Relaxed structures from a DFT study of Hf on Al's site near the interface of amorphous HfO2 on amorphous Al2O3

They can include metastable forms and reference structures, such as a clean host or a free molecule. Learned potentials proposed many of the starting structures, and made any amorphous part.

A periodic cell (Al51Hf41O158, charge -1), relaxed in r2SCAN:
250
Lattice="11 0 0 0 11 0 0 0 23.3476" pbc="T T T"
Al 7.824 5.75 -0.002
Al 3.344 7.135 0.014
O 0.787 4.496 0.152
Hf 0.08 6.521 0.268
Hf 1.22 9.46 0.304
Hf 4.734 2.261 0.434
O 2.445 0.134 0.51
O 9.693 3.071 0.497
O 3.772 5.43 0.533
O 7.137 7.261 0.621
Hf 8.195 1.828 0.827
Hf 4.502 9.97 0.974
O 1.782 7.584 1.137
Hf 8.077 8.943 1.087
O 10.035 8.168 1.161
O 4.437 7.789 1.343
O 8.588 10.963 1.468
O 0.979 1.91 1.634
O 7.484 4.969 1.582
Hf 5.359 5.783 1.842
O 6.296 9.795 1.8
O 5.057 3.726 1.927
O 4.399 1.11 2.003
O 10.183 5.59 2.011
Hf 0.045 3.725 2.15
O 0.86 9.824 2.309
O 7.025 1.75 2.59
Hf 2.263 0.654 2.719
O 3.417 9.89 2.652
O 1.627 4.38 3.016
Hf 2.88 7.941 3.051
Hf 10.632 8.303 3.158
O 8.381 9.017 3.171
Hf 8.414 5.233 3.336
O 3.894 6.239 3.362
Hf 7.262 10.871 3.37
O 9.486 3.436 3.517
O 6.563 6.435 3.461
Hf 5.175 2.577 3.629
O 1.14 7.123 3.609
O 3.332 1.794 4.061
O 9.372 6.929 4.161
O 1.075 0.843 4.342
O 6.982 3.956 4.281
O 8.839 0.521 4.457
O 4.398 4.168 4.57
Hf 2.488 5.123 4.618
Hf 7.383 7.905 4.698
O 6.295 9.71 4.768
O 6.308 1.491 5.047
Hf 8.241 2.472 5.005
O 3.086 8.445 4.952
O 10.697 9.125 4.968
Hf 10.613 0.085 5.449
O 1.689 3.476 5.524
Hf 5.655 5.509 5.522
O 7.672 6.001 5.701
O 5.622 7.512 5.779
O 4.001 0.174 5.997
Hf 2.449 1.568 5.984
O 1.247 6.126 6.013
Hf 4.498 9.207 6.035
Hf 10.405 7.169 6.13
O 10.1 2.04 6.201
O 9.961 5.069 6.167
O 8.494 8.521 6.205
O 3.722 5.596 6.576
O 4.062 2.712 6.749
O 1.251 10.998 6.725
O 7.904 3.176 6.808
Hf 0.451 3.955 7.038
Hf 5.409 1.199 7.174
O 9.702 10.617 7.349
O 7.462 0.784 7.411
O 6.138 5.005 7.447
O 0.737 8.244 7.368
Hf 8.289 5.088 7.483
Hf 7.751 9.793 7.49
O 5.71 10.018 7.649
Hf 2.32 6.899 7.707
O 3.554 8.611 7.835
O 1.525 2.301 7.85
O 9.496 6.89 7.888
Hf 9.11 1.747 8.084
Hf 4.397 4.207 8.162
O 1.496 5.069 8.28
Hf 0.502 10.029 8.341
O 9.817 3.669 8.387
O 3.844 0.698 8.58
O 5.588 2.61 8.701
O 10.634 0.861 9.348
O 3.925 5.984 9.259
O 8.163 9.184 9.27
Hf 4.184 9.831 9.417
O 8.265 5.558 9.545
Hf 2.347 1.62 9.607
O 7.974 2.341 9.732
O 3.066 3.544 9.652
O 1.645 7.135 9.685
O 2.002 10.424 9.671
Hf 9.29 7.433 9.892
O 10.675 9.074 9.957
O 5.653 8.479 10.081
O 5.819 0.028 10.316
Hf 1.976 5.117 10.348
Hf 9.114 3.886 10.444
O 0.071 4.332 10.525
Hf 5.828 2.126 10.655
Hf 4.566 6.984 10.877
O 5.586 4.096 11.032
O 3.349 8.671 11.006
Hf 7.144 9.692 11.037
O 3.855 1.604 11.185
Hf 10.453 0.418 11.318
O 10.611 6.936 11.328
Hf 1.249 8.4 11.277
O 8.105 7.882 11.41
O 1.315 1.577 11.528
O 8.482 0.092 11.686
O 9.744 2.375 11.741
O 3.062 6.12 11.976
O 8.299 4.723 12.118
O 6.061 6.538 12.19
Hf 0.602 3.433 12.343
Al 6.538 4.828 12.257
O 0.276 9.889 12.322
O 6.784 2.127 12.534
Al 2.941 1.375 12.712
Al 7.368 7.501 13.02
O 6.754 9.23 13.006
Al 8.476 1.454 13.084
Al 10.552 6.654 13.066
O 1.167 7.425 13.202
O 10.559 4.92 13.4
O 2.332 10.78 13.368
O 2.251 3.041 13.514
O 4.501 0.787 13.619
O 10.177 0.758 13.594
Al 2.793 6.668 13.69
O 8.946 7.01 13.798
Al 8.682 4.522 13.945
O 6.797 4.579 13.992
O 3.644 8.282 14.017
Al 0.617 10.684 14.005
Al 5.948 1.653 14.062
O 8.926 2.8 14.247
Al 3.78 10.172 14.272
O 7.308 0.564 14.423
O 4.47 5.857 14.454
Al 6.956 9.845 14.669
O 6.723 7.373 14.794
Al 10.441 2.08 14.979
Al 1.818 3.972 15.011
Al 4.957 7.565 15.011
O 1.018 1.172 15.149
O 2.099 5.739 15.128
Al 5.513 4.624 15.161
O 5.313 9.603 15.332
O 10.971 9.644 15.279
O 5.447 2.784 15.388
O 0.142 3.695 15.559
O 8.335 9.216 15.592
O 8.675 5.166 15.732
Al 8.405 7.31 15.655
O 3.29 10.864 15.841
O 2.803 3.126 16.143
Al 2.385 1.309 16.186
O 10.17 7.061 16.196
O 9.728 1.181 16.312
Al 10.451 5.189 16.442
Al 9.442 10.392 16.377
Al 0.198 8.442 16.54
O 4.364 7.298 16.679
O 5.972 4.926 16.89
Al 2.494 6.273 16.874
Al 4.515 10.299 17.029
Al 5.686 2.367 17.159
O 1.767 7.921 17.181
Al 7.789 4.773 17.283
O 7.407 2.901 17.354
O 0.925 5.501 17.388
O 7.546 7.075 17.387
O 5.522 0.686 17.487
Al 8.628 1.659 17.559
O 8.146 10.976 17.642
Al 5.783 7.551 17.725
O 10.453 9.662 17.677
O 2.639 1.53 17.883
Al 2.747 3.363 17.919
O 9.742 4.452 17.966
O 3.357 5.168 18.02
O 5.652 9.261 17.981
O 3.104 10.065 18.238
O 4.596 3.135 18.454
Al 5.095 4.957 18.505
Al 2.24 8.662 18.709
Al 6.917 10.292 18.655
O 1.295 3.524 18.984
Al 0.284 5.023 19.03
O 9.239 2.07 19.139
O 7.71 5.124 19.061
O 5.507 6.595 19.162
Al 8.097 6.991 19.239
Al 2.8 0.471 19.33
Al 10.788 10.354 19.269
O 9.803 6.951 19.535
O 7.705 8.867 19.469
O 0.959 0.606 19.6
Al 8.912 3.859 19.574
O 0.812 8.99 19.722
O 3.178 7.883 19.943
O 1.199 6.252 19.972
O 6.796 0.42 20.113
Al 1.096 2.281 20.218
O 5.446 4.451 20.309
O 2.851 1.98 20.358
Al 4.087 3.2 20.432
O 9.533 10.787 20.406
Al 8.351 1.291 20.527
O 10.353 4.251 20.549
Al 0.1 7.558 20.477
O 3.875 10.62 20.587
Al 2.776 6.281 20.773
O 7.934 3.06 20.869
Al 5.833 6.113 20.996
O 7.377 6.986 21.014
O 3.067 4.511 21.138
Al 7.346 8.726 21.183
Al 4.083 8.853 21.155
Al 5.392 0.284 21.281
O 5.177 2.23 21.438
O 5.758 9.358 21.553
Al 6.481 3.497 21.67
O 4.409 6.951 21.732
O 0.521 2.405 21.904
O 0.142 8.092 22.198
Al 9.58 10.64 22.153
O 8.514 1.02 22.315
Al 10.414 3.866 22.342
O 6.46 5.107 22.427
O 1.991 6.326 22.41
O 8.454 9.307 22.439
O 9.484 5.54 22.724
O 3.175 8.944 22.771
Al 2.538 4.542 22.899
O 0.119 10.955 22.893
O 5.231 0.371 23.055
O 2.866 2.776 23.229
Al 1.379 1.529 23.262
O 6.669 2.734 23.319

A periodic cell (Al51Hf41O158, net moment 1 μB), relaxed in r2SCAN:
250
Lattice="11 0 0 0 11 0 0 0 23.3476" pbc="T T T"
Al 3.324 7.142 0.014
O 0.771 4.498 0.153
Hf 0.066 6.527 0.255
Hf 1.205 9.463 0.311
Hf 4.709 2.273 0.433
O 2.433 0.137 0.525
O 9.68 3.075 0.508
O 3.76 5.434 0.53
O 7.119 7.261 0.634
Hf 8.179 1.836 0.833
Hf 4.494 9.976 0.97
O 1.765 7.585 1.148
Hf 8.069 8.941 1.09
O 10.031 8.177 1.16
O 4.422 7.798 1.337
O 8.573 10.97 1.488
O 0.967 1.909 1.64
O 7.481 4.964 1.571
Hf 5.354 5.791 1.83
O 6.289 9.801 1.795
O 5.052 3.735 1.932
O 4.397 1.121 2.006
O 10.182 5.602 2.016
Hf 0.044 3.727 2.143
O 0.864 9.813 2.328
O 7.032 1.759 2.619
Hf 2.265 0.656 2.717
O 3.425 9.896 2.665
O 1.634 4.372 3.008
Hf 2.877 7.948 3.05
Hf 10.64 8.277 3.15
O 8.384 9.01 3.173
Hf 8.413 5.232 3.314
O 3.895 6.244 3.351
Hf 7.275 10.868 3.36
O 9.488 3.439 3.518
O 6.569 6.425 3.468
Hf 5.178 2.583 3.627
O 1.151 7.103 3.624
O 3.337 1.799 4.063
O 9.371 6.92 4.17
O 1.085 0.84 4.349
O 6.99 3.963 4.295
O 8.842 0.524 4.471
O 4.401 4.176 4.572
Hf 2.493 5.129 4.592
Hf 7.389 7.901 4.698
O 6.296 9.705 4.754
Hf 8.249 2.479 5
O 3.088 8.419 4.968
O 10.701 9.111 4.963
O 6.31 1.509 5.079
Hf 10.621 0.068 5.437
O 1.703 3.477 5.518
Hf 5.666 5.503 5.527
O 7.679 6.007 5.732
O 5.627 7.503 5.773
O 4.013 0.171 5.99
Hf 2.46 1.568 5.973
O 1.246 6.104 6.014
Hf 4.518 9.207 6.009
Hf 10.403 7.159 6.124
O 10.126 2.038 6.208
O 9.964 5.059 6.178
O 8.496 8.513 6.216
O 3.737 5.591 6.592
O 1.265 10.995 6.729
O 4.074 2.706 6.758
O 7.938 3.172 6.822
Hf 0.474 3.961 7.023
Hf 5.437 1.188 7.142
O 9.72 10.599 7.341
O 7.486 0.77 7.44
O 0.744 8.237 7.356
O 6.153 4.994 7.463
Hf 8.297 5.089 7.484
Hf 7.775 9.775 7.517
O 5.734 9.999 7.641
Hf 2.349 6.912 7.662
O 1.545 2.305 7.845
O 3.584 8.596 7.821
O 9.522 6.882 7.905
Hf 9.148 1.735 8.063
Hf 4.425 4.187 8.172
O 1.51 5.09 8.286
Hf 0.531 10.014 8.322
O 9.86 3.664 8.415
O 3.876 0.661 8.57
O 5.606 2.578 8.693
O 10.653 0.831 9.324
O 3.93 5.966 9.286
O 8.196 9.149 9.297
Hf 4.223 9.798 9.401
Hf 2.39 1.588 9.571
O 8.299 5.557 9.575
O 7.993 2.348 9.739
O 3.059 3.542 9.656
O 1.682 7.162 9.657
O 2.043 10.368 9.659
Hf 9.362 7.425 9.908
O 10.694 9.113 10.006
O 5.697 8.428 10.082
Hf 2.003 5.163 10.291
O 5.852 10.986 10.33
Hf 9.114 3.876 10.416
Hf 5.856 2.086 10.632
O 0.137 4.314 10.582
Hf 4.607 6.956 10.9
O 5.609 4.075 10.969
O 3.403 8.649 11.023
Hf 7.168 9.643 11.058
O 3.882 1.599 11.156
Hf 10.453 0.313 11.274
O 10.714 6.877 11.321
Hf 1.31 8.424 11.284
O 1.35 1.448 11.459
O 8.217 7.865 11.463
O 8.486 0.08 11.69
O 9.79 2.336 11.69
O 3.045 6.082 11.967
Hf 0.617 3.25 12.239
O 8.339 4.627 12.156
Al 6.556 4.755 12.219
O 6.136 6.484 12.167
O 0.293 9.874 12.356
O 6.807 2.155 12.524
Al 2.991 1.337 12.691
Al 8.511 1.497 13.049
Al 7.457 7.408 13.028
O 6.819 9.159 13.025
Al 10.738 6.529 13.052
O 1.233 7.509 13.203
O 0.36 4.893 13.365
O 2.347 10.786 13.394
O 4.569 0.737 13.55
O 2.265 2.94 13.455
O 10.218 0.829 13.564
O 9.031 6.578 13.734
Al 2.83 6.708 13.704
O 6.694 4.528 13.98
Al 8.49 4.607 14.041
O 3.716 8.307 13.991
Al 0.624 10.711 14.023
Al 5.964 1.657 14.051
O 8.985 2.901 14.185
Al 3.819 10.179 14.27
O 7.349 0.588 14.401
O 4.468 5.889 14.433
Al 6.986 9.868 14.648
Al 1.662 4.101 14.839
O 6.797 7.292 14.777
Al 10.412 2.113 15.034
Al 5.012 7.579 15.012
O 2.106 5.829 15.147
O 0.979 1.194 15.171
Al 5.421 4.607 15.176
O 5.36 9.601 15.34
O 10.945 9.663 15.279
O 5.392 2.755 15.393
O 0.048 3.743 15.581
O 8.339 9.188 15.573
O 8.583 5.167 15.819
Al 8.344 7.296 15.794
O 3.357 10.97 15.805
Al 2.4 1.41 16.119
O 2.669 3.251 16.056
O 10.117 7.068 16.211
O 9.653 1.189 16.303
Al 9.416 10.392 16.382
Al 10.392 5.193 16.508
Al 0.167 8.452 16.539
O 4.385 7.327 16.664
O 5.924 4.913 16.894
Al 2.439 6.298 16.876
Al 4.496 10.34 17.042
Al 5.63 2.376 17.181
O 1.74 7.949 17.179
Al 7.717 4.717 17.336
O 7.359 2.885 17.364
O 0.874 5.538 17.412
O 7.484 7.134 17.439
O 5.515 0.701 17.542
Al 8.575 1.64 17.582
O 8.111 10.953 17.641
O 10.42 9.664 17.677
O 2.645 1.599 17.823
Al 5.729 7.596 17.776
Al 2.678 3.433 17.853
O 9.71 4.445 18.01
O 3.315 5.214 18.016
O 5.589 9.297 18.033
O 3.048 10.107 18.192
O 4.542 3.174 18.44
Al 5.04 4.982 18.51
Al 2.212 8.698 18.706
Al 6.875 10.313 18.683
O 1.27 3.55 18.981
O 9.193 2.073 19.149
Al 0.257 5.04 19.059
O 7.677 5.133 19.084
O 5.464 6.606 19.183
Al 2.773 0.518 19.279
Al 8.059 7.01 19.273
Al 10.764 10.379 19.262
O 0.93 0.646 19.538
O 9.767 6.968 19.548
O 7.659 8.883 19.498
Al 8.891 3.866 19.604
O 0.787 9.019 19.724
O 3.151 7.907 19.932
O 1.166 6.277 19.987
O 6.775 0.437 20.137
Al 1.07 2.302 20.211
O 2.82 1.988 20.345
O 5.418 4.458 20.308
Al 4.048 3.214 20.415
O 9.519 10.8 20.412
Al 0.07 7.587 20.478
O 3.849 10.637 20.549
Al 8.33 1.299 20.552
O 10.338 4.254 20.566
Al 2.749 6.302 20.774
O 7.917 3.072 20.899
Al 5.794 6.117 21.009
O 7.34 6.995 21.039
O 3.036 4.527 21.131
Al 4.046 8.879 21.148
Al 7.302 8.739 21.208
Al 5.349 0.306 21.277
O 5.14 2.247 21.433
O 5.716 9.374 21.575
Al 6.447 3.502 21.673
O 4.371 6.963 21.73
O 0.5 2.403 21.903
O 0.124 8.109 22.2
Al 9.571 10.64 22.156
O 8.508 1.02 22.332
Al 10.398 3.864 22.352
O 6.42 5.111 22.44
O 1.966 6.334 22.417
O 8.433 9.315 22.447
O 9.466 5.545 22.726
O 3.145 8.954 22.771
Al 2.521 4.549 22.895
O 0.108 10.96 22.901
O 5.191 0.386 23.05
O 2.841 2.783 23.226
Al 1.36 1.529 23.262
O 6.646 2.728 23.321
Al 7.803 5.755 23.333

A periodic cell (Al51Hf41O158, charge +1), relaxed in r2SCAN:
250
Lattice="11 0 0 0 11 0 0 0 23.3476" pbc="T T T"
O 0.781 4.482 0.148
Al 3.332 7.134 0.054
Hf 0.074 6.508 0.255
Hf 1.231 9.468 0.322
Hf 4.757 2.258 0.434
O 2.456 0.134 0.51
O 9.695 3.048 0.514
O 3.767 5.44 0.576
O 7.096 7.25 0.63
Hf 8.202 1.791 0.814
Hf 4.541 9.968 1.019
Hf 8.079 8.922 1.145
O 1.738 7.579 1.21
O 10.013 8.134 1.182
O 4.436 7.793 1.378
O 8.58 10.927 1.503
O 0.997 1.898 1.637
O 7.514 4.975 1.587
Hf 5.411 5.796 1.83
O 5.103 3.731 1.922
O 4.404 1.107 1.997
O 10.219 5.574 2.027
O 6.291 9.762 1.965
Hf 0.058 3.699 2.151
O 0.863 9.834 2.322
O 7.029 1.711 2.568
Hf 2.318 0.678 2.714
O 3.418 9.896 2.668
O 1.666 4.358 3.002
Hf 2.94 7.948 3.11
Hf 10.717 8.259 3.139
O 8.447 9.002 3.218
Hf 8.461 5.197 3.337
O 3.971 6.257 3.419
Hf 7.353 10.892 3.439
O 6.618 6.419 3.494
Hf 5.25 2.581 3.618
O 9.526 3.407 3.55
O 1.231 7.092 3.75
O 3.427 1.783 4.083
O 9.456 6.887 4.166
O 7.05 3.926 4.348
O 8.97 0.575 4.45
O 1.177 0.878 4.364
O 4.445 4.165 4.57
Hf 2.532 5.1 4.578
Hf 7.516 7.877 4.746
O 10.787 9.124 4.936
O 6.387 1.491 5.026
O 3.218 8.509 4.992
Hf 8.316 2.465 5.132
O 6.649 9.777 5.129
Hf 10.729 0.075 5.417
O 1.765 3.464 5.525
Hf 5.693 5.532 5.476
O 7.733 5.986 5.708
O 5.711 7.545 5.789
Hf 2.567 1.578 5.994
O 4.13 0.195 6.058
O 10.002 4.951 6.133
O 1.311 5.97 6.111
Hf 10.519 7.096 6.08
Hf 4.585 9.214 6.163
O 10.24 2.009 6.303
O 8.695 8.397 6.25
O 3.802 5.61 6.612
O 1.391 10.989 6.73
O 4.212 2.731 6.784
O 8.05 3.161 6.971
Hf 0.56 3.986 7.039
O 7.647 0.85 7.154
Hf 5.551 1.223 7.199
O 0.891 8.179 7.297
Hf 7.811 9.848 7.266
O 9.832 10.561 7.324
O 6.209 4.975 7.397
Hf 8.342 5.084 7.457
Hf 2.438 6.869 7.733
O 1.664 2.392 7.807
O 5.783 10.162 7.773
O 9.726 6.732 7.876
O 3.647 8.614 7.908
Hf 9.293 1.634 8.14
Hf 4.54 4.191 8.164
Hf 0.608 9.947 8.255
O 1.592 5.072 8.418
O 9.902 3.653 8.632
O 3.869 0.81 8.688
O 5.83 2.603 8.793
O 8.002 9.004 9.004
O 0.068 0.885 9.225
O 4.021 5.99 9.262
O 8.19 5.629 9.472
Hf 4.273 9.947 9.496
Hf 2.144 1.546 9.583
O 8.61 0.424 9.716
O 3.273 3.417 9.742
Hf 9.199 7.543 9.709
O 2.066 10.294 9.707
O 1.784 7.143 9.831
O 10.749 8.921 9.834
O 5.733 8.597 10.104
Hf 2.25 5.149 10.362
O 5.739 0.167 10.48
Hf 9.534 4.522 10.526
Hf 5.234 2.222 10.702
Hf 7.317 9.98 10.85
Hf 4.669 7.108 10.855
O 0.639 4.198 11.005
O 5.421 4.202 11.043
Hf 10.19 0.519 11.148
O 10.222 6.407 11.071
O 3.465 8.761 11.124
Hf 1.395 8.671 11.2
O 3.525 1.42 11.275
O 9.638 2.558 11.27
O 8.252 8.189 11.385
O 1.123 1.529 11.503
O 8.188 4.641 12.023
O 3.194 6.03 11.976
O 6.161 6.618 12.092
O 8.405 0.213 12.164
Al 6.471 4.868 12.211
O 0.005 9.928 12.181
O 6.345 2.188 12.56
Hf 0.102 3.063 12.62
Al 2.607 1.291 12.757
Al 10.427 6.624 12.837
O 1.072 7.352 12.851
Al 7.371 7.694 12.905
O 6.668 9.361 12.895
Al 7.944 1.545 13.182
O 10.387 4.906 13.279
O 2.127 10.596 13.294
O 10.531 1.147 13.405
O 2.004 2.997 13.462
Al 2.752 6.642 13.623
O 8.878 6.988 13.695
O 4.111 0.839 13.765
Al 8.573 4.606 13.886
Al 0.445 10.634 13.896
O 8.937 2.817 14.004
O 6.736 4.629 13.953
O 3.474 8.258 14.019
Al 5.546 1.708 14.125
Al 3.572 10.105 14.3
O 4.405 5.917 14.427
O 6.976 0.701 14.501
Al 6.793 9.911 14.575
O 6.655 7.433 14.702
Al 1.748 3.953 14.98
O 1.999 5.728 15.034
Al 4.884 7.629 14.982
Al 10.377 2.019 15.086
Al 5.468 4.729 15.143
O 10.772 9.617 15.166
O 0.876 1.062 15.328
O 5.172 9.591 15.259
O 5.246 2.938 15.365
O 0.031 3.679 15.408
O 8.18 9.272 15.506
Al 8.296 7.363 15.6
O 8.607 5.136 15.686
O 3.066 10.686 15.888
O 2.655 3.064 16.131
O 9.403 1.143 16.183
O 10.065 7.089 16.154
Al 2.303 1.216 16.257
Al 10.35 5.214 16.403
Al 9.284 10.352 16.372
Al 0.119 8.469 16.481
O 4.316 7.349 16.661
Al 2.409 6.278 16.819
O 5.926 4.987 16.876
Al 4.427 10.274 17.02
Al 5.538 2.425 17.1
O 1.685 7.927 17.141
O 5.332 0.752 17.233
O 7.276 2.898 17.288
Al 7.728 4.745 17.254
O 0.845 5.484 17.319
O 7.498 7.111 17.359
Al 8.409 1.599 17.543
O 10.406 9.713 17.613
Al 5.735 7.562 17.716
O 8.039 10.898 17.673
O 2.621 1.515 17.922
Al 2.689 3.355 17.903
O 9.677 4.413 17.906
O 3.298 5.176 17.934
O 5.629 9.29 17.981
O 3.075 10.044 18.297
O 4.524 3.167 18.447
Al 5.028 4.98 18.49
Al 2.185 8.636 18.698
Al 6.939 10.154 18.765
O 1.249 3.533 18.965
Al 0.216 5.033 19.007
O 7.667 5.093 19.028
O 9.124 2.028 19.069
O 5.468 6.604 19.162
Al 8.066 6.924 19.238
Al 10.75 10.362 19.24
Al 2.765 0.459 19.376
Al 8.867 3.816 19.542
O 9.789 6.839 19.497
O 7.715 8.77 19.539
O 0.914 0.608 19.611
O 0.725 8.96 19.667
O 1.169 6.226 19.969
O 3.112 7.883 19.968
O 6.753 0.384 20.104
Al 1.062 2.299 20.219
O 5.417 4.442 20.303
O 2.811 1.983 20.382
Al 4.051 3.198 20.449
O 9.487 10.757 20.385
Al 8.314 1.26 20.522
O 10.313 4.185 20.522
Al 0.052 7.529 20.459
O 3.84 10.616 20.642
Al 2.732 6.283 20.802
O 7.902 3.03 20.855
Al 5.782 6.086 21.015
O 7.365 6.9 21.05
O 3.043 4.518 21.158
Al 4.047 8.838 21.175
Al 5.374 0.258 21.304
Al 7.326 8.636 21.26
O 5.15 2.217 21.453
O 5.741 9.32 21.543
Al 6.462 3.48 21.669
O 4.377 6.946 21.745
O 0.512 2.394 21.916
Al 9.574 10.594 22.136
O 0.107 8.066 22.181
O 8.51 0.981 22.308
Al 10.4 3.843 22.343
O 1.976 6.334 22.448
O 6.399 5.079 22.462
O 8.436 9.274 22.479
O 9.472 5.513 22.722
O 3.168 8.928 22.814
Al 2.541 4.541 22.93
O 0.111 10.921 22.882
O 5.292 0.344 23.085
O 2.883 2.777 23.245
Al 1.397 1.532 23.259
O 6.69 2.716 23.31
Al 7.805 5.742 23.322
